DFT results

compound, space group, case, functional, remark, result
wurtz-stannite Cu₂HgSiS₄, -, Ni substituting for Cu, r2SCAN with HSE06 band edges, -, number of unpaired electrons per defect of charge +1 2; number of unpaired electrons per defect of charge 0 1; number of unpaired electrons per defect of charge -1 0.00
pretulite (ScPO₄), -, Mg substituting for Sc, r2SCAN with HSE06 band edges, further charges may be stable, number of unpaired electrons per defect of charge 0 1; number of unpaired electrons per defect of charge -1 0.00
Sr2RhSbO6, P21/c, "N on O's site, site 4e at 0.32 0.01 0.26", r2SCAN with HSE06 band edges, further charges may be stable, number of unpaired electrons per defect of charge 0 1; number of unpaired electrons per defect of charge -1 0.00
GaAl₂P₃, Cc, antisite P on the Ga sublattice, r2SCAN with HSE06 band edges, -, number of unpaired electrons per defect of charge +2 0.00; number of unpaired electrons per defect of charge +1 1; number of unpaired electrons per defect of charge 0 0.00; number of unpaired electrons per defect of charge -1 1
BiSiTe₃, R3̄, F substituting for Te, r2SCAN+rVV10 with HSE06 band edges, further charges may be stable, number of unpaired electrons per defect of charge +1 0.00; number of unpaired electrons per defect of charge 0 1
KTP-type KSnO(PO₄), -, "Al substituting for Sn, site 4a at 0.25 0.75 0.8", r2SCAN with HSE06 band edges, -, number of unpaired electrons per defect of charge +1 0.00; number of unpaired electrons per defect of charge 0 1; number of unpaired electrons per defect of charge -1 0.00
BaSr₄Au₂O₈, I4/mmm, La substituting for Sr, r2SCAN with HSE06 band edges, further charges may be stable, number of unpaired electrons per defect of charge +1 0.00; number of unpaired electrons per defect of charge 0 1
Ca₂Ti₃O₈, C2/m, native Ti interstitial, r2SCAN with HSE06 band edges, further charges may be stable, number of unpaired electrons per defect of charge +4 0.00; number of unpaired electrons per defect of charge +3 1
SrGa2O4, P21, "Ga on Sr's site, site 2a at 0.2 0 0.04", r2SCAN with HSE06 band edges, -, number of unpaired electrons per defect of charge +1 0.00; number of unpaired electrons per defect of charge 0 1; number of unpaired electrons per defect of charge -1 0.00
ZnBe₃Se₄, P4̄3m, Li substituting for Zn, r2SCAN with HSE06 band edges, further charges may be stable, number of unpaired electrons per defect of charge 0 1; number of unpaired electrons per defect of charge -1 0.00
olivine-type Mg₂GeSe₄, -, "Mn substituting for Mg, site 4a at 0 0 0", r2SCAN with HSE06 band edges, -, number of unpaired electrons per defect of charge +2 3; number of unpaired electrons per defect of charge +1 4; number of unpaired electrons per defect of charge 0 5
skutterudite CoAs3, Im-3, interstitial H, r2SCAN with HSE06 band edges, -, number of unpaired electrons per defect of charge 0 1; number of unpaired electrons per defect of charge -1 0.00
BaZn2(PO4)2, P21/c, "Mn on Zn's site, site 4e at 0.43 0.07 0.71", r2SCAN with HSE06 band edges, -, number of unpaired electrons per defect of charge +2 3; number of unpaired electrons per defect of charge +1 4; number of unpaired electrons per defect of charge 0 5
K₂Ge(IO₃)₆, R3̄, "N substituting for O, site 18f at 0.08 0.16 0.1", r2SCAN with HSE06 band edges, -, number of unpaired electrons per defect of charge +3 0.00; number of unpaired electrons per defect of charge +2 1; number of unpaired electrons per defect of charge +1 0.00; number of unpaired electrons per defect of charge 0 1; number of unpaired electrons per defect of charge -1 0.00
CuScHfS₄, Imma, vanadium substituting for Hf, r2SCAN with HSE06 band edges, -, number of unpaired electrons per defect of charge 0 1; number of unpaired electrons per defect of charge -1 2
w-BN, P63mc, interstitial Cu, r2SCAN with HSE06 band edges, -, number of unpaired electrons per defect of charge +1 0.00; number of unpaired electrons per defect of charge 0 1; number of unpaired electrons per defect of charge -1 0.00; number of unpaired electrons per defect of charge -2 1; number of unpaired electrons per defect of charge -3 0.00